formula; space group; system; method; result
AlGa2NAs2; Imm2; +0.75% uniaxial strain along [100]; PBEsol; lowest optical phonon at the zone centre (negative if imaginary) 63.92 cm⁻¹
Mg2Zn2STe3; Pmm2; +3% uniaxial strain along [100]; r2SCAN; "lowest optical phonon at the zone centre (negative if imaginary) 49.84 cm⁻¹; mean electronic relative permittivity 5.991; long-wavelength refractive index (mean over directions) 2.448"
As2Se3; C2/m; -; MACE-MPA-0+D3(BJ) (machine-learned potential); lowest optical phonon at the zone centre (negative if imaginary) 44.95 cm⁻¹
Ti4AuGaC2; P-6m2; -; PBEsol; "lowest optical phonon at the zone centre (negative if imaginary) 56.52 cm⁻¹; resistivity from phonons at 300 K (in the basal plane) 34.63 μΩ cm; resistivity from phonons at 300 K (along c) 80.23 μΩ cm; electron-phonon coupling constant λ 0.701; electrons' mean free path at 300 K 4.226 nm"
ZnAl4Sb4S; R3m; +3.38% shear strain between [0001] and [1-100]; PET-OMat-S (machine-learned potential); lowest optical phonon at the zone centre (negative if imaginary) 34.54 cm⁻¹
In4AlAs3Sb2; R3m; -; PBEsol; lowest optical phonon at the zone centre (negative if imaginary) 26.70 cm⁻¹
ScCu4Cd; F-43m; -2.4% biaxial strain in the (110) plane; PBEsol; lowest optical phonon at the zone centre (negative if imaginary) 109.0 cm⁻¹
InAlSe3; C2/m; at 1.5 GPa; HSE06+D3(BJ); lowest optical phonon at the zone centre (negative if imaginary) 41.99 cm⁻¹
La2Fe2Al2C; C2/m; +1.6% biaxial strain in the (001) plane; r2SCAN; lowest optical phonon at the zone centre (negative if imaginary) 97.61 cm⁻¹
Co8N; Fm-3m; +4.5% shear strain between [001] and [110]; SevenNet-0 (machine-learned potential); lowest optical phonon at the zone centre (negative if imaginary) 112.0 cm⁻¹
Sr2N2Cl; C2/c; -; r2SCAN; lowest optical phonon at the zone centre (negative if imaginary) 77.04 cm⁻¹
L10 NiFe; -; -; r2SCAN; lowest optical phonon at the zone centre (negative if imaginary) 211.1 cm⁻¹
PbHgTe2; Pmn21; at 1 GPa; vdW-DF2; lowest optical phonon at the zone centre (negative if imaginary) 11.93 cm⁻¹
ordered Mg0.5Hg0.5Se; I-42d; -1% uniaxial strain along [001]; r2SCAN; lowest optical phonon at the zone centre (negative if imaginary) 28.07 cm⁻¹
LaSc2LuO6; P3m1; -; r²SCAN+D3(BJ); "lowest optical phonon at the zone centre (negative if imaginary) 70.92 cm⁻¹; mean electronic relative permittivity 4.591; long-wavelength refractive index (mean over directions) 2.143; birefringence (extraordinary less ordinary index) -0.056"
D022 VNi3; I4/mmm; +1.5% biaxial strain in the (001) plane, other dimensions held; PET-OMAD-S (machine-learned potential); lowest optical phonon at the zone centre (negative if imaginary) 203.3 cm⁻¹
Zn2BiS; R-3m; -; HSE06; lowest optical phonon at the zone centre (negative if imaginary) 52.76 cm⁻¹
Mg3SSe2; Immm; -1% biaxial strain in the (001) plane; PBEsol; "lowest optical phonon at the zone centre (negative if imaginary) 107.3 cm⁻¹; mean lattice thermal conductivity at 300 K 7.589 W/(m K); mean lattice thermal conductivity at 300 K with a single isotope of each element 7.751 W/(m K)"
LiAgS; Cmme; -; PBEsol; "lowest optical phonon at the zone centre (negative if imaginary) 45.38 cm⁻¹; mean electronic relative permittivity 5.968; long-wavelength refractive index (mean over directions) 2.443"
InGa2NAs2; Imm2; +1.12% shear strain between [100] and [001]; PET-OMAD-S (machine-learned potential); lowest optical phonon at the zone centre (negative if imaginary) 55.49 cm⁻¹
PtAl7; P-1; -; PBEsol; "lowest optical phonon at the zone centre (negative if imaginary) 71.05 cm⁻¹; electron-phonon coupling constant λ 0.489; electrons' mean free path at 300 K 9.060 nm"
Y4GaPS2; P2/m; -; PBEsol; "lowest optical phonon at the zone centre (negative if imaginary) 102.2 cm⁻¹; electron-phonon coupling constant λ 0.201; electrons' mean free path at 300 K 10.64 nm"
LiTaF6; Fm-3m; on the lattice of LiVF6; r2SCAN; "lowest optical phonon at the zone centre (negative if imaginary) -92.22 cm⁻¹; mean electronic relative permittivity 2.077; long-wavelength refractive index (mean over directions) 1.441; birefringence (extraordinary less ordinary index) 0.000"
Cs2CaCd2Te4; C2/m; -; r2SCAN; "lowest optical phonon at the zone centre (negative if imaginary) 40.24 cm⁻¹; mean electronic relative permittivity 5.298; long-wavelength refractive index (mean over directions) 2.302"